* CF2 adsorbed on Si0.5Ge0.5(100), with OH on each dimer's Si and H on its Ge, on alternate sides of the row, coverage 0.82 per nm², reacted: its C on 1 Ge and 1 Si, inserted into a surface bond, and in the surface 1 Ge-Si bond opened: ωB97M-V//r²SCAN+rVV10 (remark: not checked against measurements; one random arrangement of the alloy; other products may be lower) reactive adsorption energy relative to the gas-phase molecule (negative = exothermic) -2.44 eV
* MoO2Cl2 adsorbed on amorphous HfO2 with 6.7 F per nm², coverage 0.84 per nm², reacted: split into MoO2Cl (on Hf and O) and Cl (on Hf), 1 Mo-Cl bond opened: rev-vdW-DF2//r²SCAN+rVV10 (remark: not checked against measurements; one small patch, and a learned potential made the glass; the surface is metastable, as it has a lower form; other products may be lower) reactive adsorption energy relative to the gas-phase molecule (negative = exothermic) -1.19 eV
* HF adsorbed on bare 4H-SiC(11-20), coverage 0.93 per nm², reacted: split into F (on Si) and H (on C), 1 F-H bond opened: rev-vdW-DF2//r²SCAN+rVV10 (remark: the same calculation in r2SCAN+rVV10 missed its lab check) reactive adsorption energy relative to the gas-phase molecule (negative = exothermic) -3.67 eV
* BCl3 adsorbed on Si(100)-(2×1), with one OH and one H on each dimer, and every OH on the same side of the row, coverage 0.85 per nm², reacted: split into BOHCl2 (with OH from the surface, unbound) and Cl (on Si), 1 B-Cl bond opened: ωB97M-V//r²SCAN+rVV10 (remark: not checked against measurements; other products may be lower) reactive adsorption energy relative to the gas-phase molecule (negative = exothermic) -1.36 eV
* atomic S adsorbed on α-cristobalite SiO2(101) with 2.4 OSiMe3 and 2.4 OH per nm², coverage 0.61 per nm², reacted: CH3S (with CH3 from the surface, on Si): HSE06-D3//r²SCAN+rVV10 (remark: not checked against measurements; one of several forms of this termination; other products may be lower) reactive adsorption energy relative to the gas-phase molecule (negative = exothermic) -3.32 eV
* CH2 on p(2×2)-O/Ir(111), 0.25 ML O in fcc hollows, coverage 0.98 per nm², reacted: split into CH (on Ir and O) and H (on Ir), 1 C-H bond opened: RPBE (remark: not checked against measurements; other products may be lower) reactive adsorption energy relative to the gas-phase molecule (negative = exothermic) -4.20 eV
* GaEt3 adsorbed on bare α-Al2O3(0001), coverage 0.73 per nm², reacted: split into GaC4H10 (on Al and O) and C2H5 (on Al), 1 Ga-C bond opened: RPBE-D3//r²SCAN+rVV10 (remark: not checked against measurements; other products may be lower) reactive adsorption energy relative to the gas-phase molecule (negative = exothermic) -2.35 eV
* EtOH adsorbed on bare β-Si3N4(0001), coverage 0.67 per nm², reacted: split into C2H5O (on Si) and H (on N), 1 O-H bond opened: r²SCAN+rVV10 (remark: not checked against measurements; the surface is metastable, as it has a lower form; other products may be lower) reactive adsorption energy relative to the gas-phase molecule (negative = exothermic) -4.03 eV
* WCl6 adsorbed on the clean Ru(0001) surface, coverage 0.99 per nm², reacted: split into WCl4 (on Ru) and 2 × Cl (on Ru), 2 W-Cl bonds opened: r²SCAN+rVV10 (remark: this method missed its lab check; other products may be lower) reactive adsorption energy relative to the gas-phase molecule (negative = exothermic) -7.31 eV
* BH3 on hydroxylated anatase TiO2(001) with 4.7 terminal OH per nm², coverage 0.78 per nm², reacted: split into BH (on O) and H2 (unbound), 2 B-H bonds opened and 1 H-H bond formed: rev-vdW-DF2//r²SCAN+rVV10 (remark: not checked against measurements; electrons probably enter the slab's conduction band, so it's sensitive to the cell and method; the real surface's reconstruction is left out; counts from the monomer, though the vapour can be largely dimers; other products may be lower) reactive adsorption energy relative to the gas-phase molecule (negative = exothermic) -1.48 eV
* Fe(CO)5 adsorbed on the clean Cu(111) surface, coverage 1.14 per nm², reacted: split into FeC4O4 (on Cu) and CO (on Cu), 1 Fe-C bond opened: rev-vdW-DF2 (remark: the same calculation in r2SCAN+rVV10 missed its lab check; other products may be lower) reactive adsorption energy relative to the gas-phase molecule (negative = exothermic) -1.31 eV
* (3-aminopropyl)triethoxysilane adsorbed on TiN(111), with a full layer of O in the places of the next N, and H on one O in three, coverage 0.62 per nm², reacted: SiC9H24NO3 (with H from the surface, unbound): vdW-DF2 (remark: not checked against measurements; an idealized termination; other products may be lower) reactive adsorption energy relative to the gas-phase molecule (negative = exothermic) -1.74 eV
* MoO2Cl2(ads) on bare monoclinic-phase ZrO2(-111), coverage 0.75 per nm², reacted: split into MoO2Cl (on O and Zr) and Cl (on Zr), 1 Mo-Cl bond opened: RPBE-D3//r²SCAN+rVV10 (remark: not checked against measurements; other products may be lower) reactive adsorption energy relative to the gas-phase molecule (negative = exothermic) -2.26 eV
* MoO2Cl2 on free-standing monolayer MoS2 with 1/16 of the top-layer S atoms removed, coverage 0.72 per nm², reacted: split into MoOCl2 (on S) and O (on Mo), 1 Mo-O bond opened: RPBE-D3//r²SCAN+rVV10 (remark: not checked against measurements; other products may be lower) reactive adsorption energy relative to the gas-phase molecule (negative = exothermic) -1.13 eV
* SiH3(NiPr2) on the fluorinated β-Ga2O3(010) surface carrying 2.9 terminal and 8.7 bridging F atoms per nm², coverage 0.73 per nm², reacted: split into SiC6H16N (on F) and H (on Ga), 1 Si-H bond opened: r²SCAN+rVV10 (remark: not checked against measurements; the surface is metastable, as it has a lower form; other products may be lower) reactive adsorption energy relative to the gas-phase molecule (negative = exothermic) -2.06 eV
* EtSH adsorbed on bare bixbyite In2O3(111), coverage 0.56 per nm², reacted: split into C2H5S (on In) and H (on O), 1 S-H bond opened: ωB97M-V//r²SCAN+rVV10 (remark: not checked against measurements; other products may be lower) reactive adsorption energy relative to the gas-phase molecule (negative = exothermic) -2.51 eV
* H2S on the SrO-terminated, hydroxylated tetragonal SrTiO3(001) surface (3.3 nm⁻² OH bridging two Sr atoms, 3.3 nm⁻² lattice OH), coverage 0.83 per nm², reacted: split into SH (on Sr) and H (on O), 1 S-H bond opened: ωB97M-V//r²SCAN+rVV10 (remark: not checked against measurements; the real surface's reconstruction is left out; the surface is metastable, as it has a lower form; other products may be lower) reactive adsorption energy relative to the gas-phase molecule (negative = exothermic) -1.33 eV
* HF adsorbed on bare TaC(100), coverage 0.78 per nm², reacted: split into F (on Ta) and H (on Ta), 1 F-H bond opened: rev-vdW-DF2 (remark: the same calculation in r2SCAN+rVV10 missed its lab check; other products may be lower) reactive adsorption energy relative to the gas-phase molecule (negative = exothermic) -1.58 eV
* hexafluorobutadiene adsorbed on hydroxylated bixbyite Y2O3(111), with 3.1 bridging OH per nm², coverage 0.52 per nm², reacted: split into C4F5 (on O and Y) and F (on Y), 1 C-F bond opened: HSE06-D3//r²SCAN+rVV10 (remark: not checked against measurements; other products may be lower) reactive adsorption energy relative to the gas-phase molecule (negative = exothermic) -3.92 eV
* WCl5 adsorbed on Mo(110), with half a layer of O in threefold hollows (2×1), coverage 0.89 per nm², reacted: split into WCl4 (on Mo and O) and Cl (on Mo), 1 W-Cl bond opened: r²SCAN+rVV10 (remark: not checked against measurements; other products may be lower) reactive adsorption energy relative to the gas-phase molecule (negative = exothermic) -3.68 eV
* (CH3)2AlCl adsorbed on unterminated GaN(10-10), coverage 1.01 per nm², reacted: split into AlCH3Cl (on Ga and N) and CH3 (on Ga), 1 Al-C bond opened: r²SCAN+rVV10 (remark: not checked against measurements; counts from the monomer, though the vapour can be largely dimers; other products may be lower) reactive adsorption energy relative to the gas-phase molecule (negative = exothermic) -3.60 eV
* SiMe3(OEt) adsorbed on bare θ-TaN(0001), ending in Ta, coverage 1.12 per nm², reacted: split into SiC4H11O (on Ta), CH2 (on Ta) and H (on Ta), 1 Si-C and 1 C-H bonds opened: r²SCAN+rVV10 (remark: this method missed its lab check; the surface is metastable, as it has a lower form; other products may be lower) reactive adsorption energy relative to the gas-phase molecule (negative = exothermic) -4.82 eV
* EtSH adsorbed on hydroxylated hexagonal La2O3(0001), with 10.0 OH per nm², coverage 0.83 per nm², reacted: split into C2H5S (on La) and H (on O), 1 S-H bond opened: RPBE-D3//r²SCAN+rVV10 (remark: not checked against measurements; one of several forms of this termination; the surface is metastable, as it has a lower form; other products may be lower) reactive adsorption energy relative to the gas-phase molecule (negative = exothermic) -1.01 eV
* HfCp(NMe2)3 adsorbed on bare RuO2(110), coverage 0.85 per nm², reacted: its Hf on 3 O and 1 Ru, 2 of its N on 1 Ru, rearranged, and in the adsorbate 5 Hf-C bonds opened and 1 C-N bond formed: r²SCAN+rVV10 (remark: this method missed its lab check; the slab's magnetism is unchecked; the slab's magnetism is probably much exaggerated; other products may be lower) reactive adsorption energy relative to the gas-phase molecule (negative = exothermic) -4.91 eV
* SiMe3(NHSiMe3) adsorbed on bare W(110), coverage 0.88 per nm², reacted: split into Si2C5H16N (on W) and CH3 (on W), 1 Si-C bond opened: vdW-DF2 (remark: the same calculation in r2SCAN+rVV10 missed its lab check; other products may be lower) reactive adsorption energy relative to the gas-phase molecule (negative = exothermic) -1.11 eV
* acetylacetone (enol) adsorbed on bare MgO(100), coverage 0.71 per nm², reacted: split into C5H7O2 (on Mg) and H (on O), 1 O-H bond opened: ωB97M-V//r²SCAN+rVV10 (remark: other products may be lower) reactive adsorption energy relative to the gas-phase molecule (negative = exothermic) -1.49 eV